Simulation summary

crystal & space group & case & method & remark & result \\
\hline
bare NiSi(010), in the setting Pnma, whose b is the shortest axis & - & Si atom (in H7NSi3; bonded to 2 H and N, and to Ni of the surface) of reacted trisilylamine (split into H7NSi3 (on Ni and Si), H (on Si) and H (on Ni)), coverage 0.89 per nm² & r²SCAN on r²SCAN+rVV10 geometries & the thin slab distorts; the surface is metastable, as it has a lower form; other products may be lower & net Bader charge of the silicon atom in the ground state 2.22 e; Bader charge of Si with the core hole (hole charge included) 1.37 e; Bader electron gain ΔN of the adsorbate in response to core ionization (overestimates the transferred charge) 1.15 \\
gas-phase dissociative ionization e⁻ + iPr-fmd → (CH3)2CHNCH + NiPr⁺ (rearranged) + 2 e⁻ & - & parent molecule: the neutral radical of the N,N'-diisopropylformamidinato ligand & B2GP-PLYP-D3(BJ)//ωB97X-D3(BJ) & not checked against measurements & thermochemical threshold E$_{th}$(0 K) 9.88 eV \\
Mo3Al & Pm-3n & (110) surface, outer planes as cut: Mo2/Mo2/Al2/Mo2 at depths of 0.0/0.9/1.8/2.6 Å & rev-vdW-DF2 & not checked against measurements & work function 4.66 eV \\
beta-gallium(III) oxide & - & N at an interstitial site ($\mathrm{N_{i}}$), net spin 1 μB at charge +2 and 2 μB at charge +1, in a metastable form at charge +2 & r²SCAN + one-dimensional multiphonon theory with HSE06 coupling & the host also self-traps holes; other routes probably dominate; the repulsion is overstated; such values missed their lab check badly, and real capture can be far faster & direct multiphonon hole capture cross-section at 300 K, charge state +1 2.2e-22 cm² \\
Y/Ta-substituted SrTiO$_3$ in the perovskite structure (1 Ti-site Y and 1 Ti-site Ta per 4 f.u.) & - & lowest arrangement found, stress-free, space group P1, pseudocubic axes a ≤ b ≤ c, single domain at 0 K and fixed strain & r²SCAN+rVV10 with PBEsol's Born charges and ε∞ & this method missed its lab check; the field probably drives it into or near another form; the cell is polar, so this may be a frozen ferroelectric's response; omits the quantum motion that keeps real SrTiO3 non-polar & ε$_r$ along a between E = −1 and +1 MV/cm 109; polarization change ΔP along a under 1 MV/cm applied in the dielectrically stiffer sense 5.44 μC/cm2; energy stored per unit volume at 1 MV/cm along a, in the less easily polarised sense 2.49 J/cm³; polarization change ΔP along a under 1 MV/cm applied in the dielectrically softer sense 13.66 μC/cm2; energy storage density at 1 MV/cm along the a axis, in the softer sense 6.77 J/cm³ \\
Ge(100)-(2×1), with one H on each dimer atom & - & gain peak (mostly the rock of CH3 bonded to N; the 2nd highest in wavenumber of 3 such) in the infrared difference spectrum (after less before, reacting groups only, field normal to the surface, 20 cm-1 line width) of the step Ge-H* + Hf(NMe2)4 → Ge-Hf(NMe2)3* + HNMe2, 1.3 nm² cell & r²SCAN+rVV10 & the product may have lower forms & harmonic wavenumber 1150 cm^-1 \\
La/V co-substituted anatase TiO$_2$ with 1 La and 1 V on the Ti sublattice per 8 f.u. & - & lowest arrangement found, stress-free, space group Cm & r²SCAN+rVV10 & not checked against measurements; functionals give different space groups & maximum oxygen offset with respect to its site in the ideal structure 0.67 Å \\
the reaction Ru(EtCp)(dmpd)* → Ru(cyclo[C(CHCH3)CHCHCHCH])(dmpd)* + H* on Ru(0001) precovered with 7.5 NH per nm² & - & 1.59 nm² cell, dmpd: 2,4-dimethylpentadienyl & harmonic transition-state theory on r²SCAN+rVV10//rev-vdW-DF2 & the same calculation in rev-vdW-DF2 missed its lab check on clean surfaces' barriers; any barrier to entering the layer is left out; may be too fast, as any rise to the separated fragments isn't counted & log10 of the reactive sticking coefficient at 300 °C, neglecting site blocking by the layer -1.8 \\
dissociation of gas-phase MoO$_2$Cl(NH$_2$)⁺ into MoOCl(NH$_2$)⁺ and O & - & - & ωB97M-V//ωB97X-D3(BJ) & not checked against measurements & dissociation energy D_0 3.98 eV \\
bixbyite indium(III) oxide & Ia$\bar{3}$ & vacancy-vacancy pair ($\mathrm{V_{In}}$–$\mathrm{V_{O}}$), charge 0, spin 1/2, on the In site with 6 O at a mean 2.19 Å, about C1 symmetry, nucleus: In with 6 O at 2.11 to 2.22 Å, 4.66 Å from the atom with the most spin & PBEsol on HSE06 geometries & this charge is never the stable one & NQCC of ¹¹⁵In 177 MHz; local spin population from Voronoi analysis 0.001 electrons \\
Rh(CH$_2$CHCH)(CO)$_2$* → Rh(CO)$_2$* + CH$_2$CHCH* on Al/Rh-terminated RhAl(110) & - & - & harmonic transition-state theory on optB88-vdW//rev-vdW-DF2 & the same calculation in rev-vdW-DF2 missed its lab check on barriers; the saddle has no imaginary mode on a rigid slab & log10 k$_{fwd}$ (s⁻¹) at 200 °C 8.5; log10 k$_{fwd}$ (s⁻¹) at 300 °C 9.2; log10 k$_{fwd}$ (s⁻¹) at 400 °C 9.8; log10 of the reverse rate constant in s⁻¹ at 300 °C, per site at unit coverages 10.5 \\
Si dangling bond with one Ge, one O and one Si neighbour near the interface of HfO$_2$/SiO$_2$ on (001)-oriented Si$_{0.75}$Ge$_{0.25}$ strained to Si & - & 0.6 Å into the Si0.75Ge0.25 from interface 1, the upper (001) face of Si0.75Ge0.25 against SiO2, total charge 0, reaction: Si• + HF → Si-F + H & r²SCAN+rVV10 + transition-state theory with a kT/h prefactor & one path at one site in one model; the released atom ends up bonded, not free; the reactants have a lower arrangement; not checked against measurements & log10(k$_{forward}$ [s⁻¹]), ZPE included, at 125 °C 2.6; log10(k$_{forward}$ [s⁻¹]), ZPE included, at 400 °C 7.0 \\
W-site Co in free-standing 2H-WS$_2$ single layer & - & - & rev-vdW-DF2 & such values missed their lab check & transition level ε(0/-1) measured from the VBM 1.29 eV; transition level ε(0/-1) measured down from the CBM 0.58 eV; defect level ε(0/-1) with respect to the vacuum level -4.64 eV; transition level ε(-1/-2) measured from the VBM 2.28 eV; transition level ε(-1/-2) measured down from the CBM -0.42 eV; defect level ε(-1/-2) with respect to the vacuum level -3.65 eV \\
H2 adsorbed on Al/Sc-terminated Al3Sc(111) precovered with 13.8 Al per nm² & - & 1.16 nm² cell & r²SCAN+rVV10//rev-vdW-DF2 & the same calculation in rev-vdW-DF2 missed its lab check on clean surfaces & adsorption energy E$_{ads}$ (negative = bound) -0.04 eV \\
gaseous 1,3-diisopropyltriazene (Htriaz) & - & N atom (bonded to N and C), isolated molecule & r²SCAN on r²SCAN+rVV10 geometries & - & net Bader charge of the nitrogen atom in the ground state -0.44 e; Bader charge of N with the core hole (hole charge included) -0.69 e \\
amorphous 2:1:3 indium-gallium-zinc oxide & - & O atom (bonded to 1 In, 1 Ga and 1 Zn; 3.57 Å from the defect) at an O vacancy (charge +2; the missing O was bonded to 2 In and 2 Zn; nearest metals Zn at 2.5 Å, Zn at 2.5 Å, In at 2.5 Å, In at 3.0 Å and Zn at 3.1 Å) & r2SCAN & not checked against measurements; a learned potential made the glass; without the cell's charged background, about 0.2 eV higher per unit of positive charge; with the core hole its sign may differ & ΔE$_B$(O 1s, initial state) with respect to the pristine-film O average -0.66 eV; O 1s BE shift (initial state only, same atom, defective minus pristine) 0.02 eV \\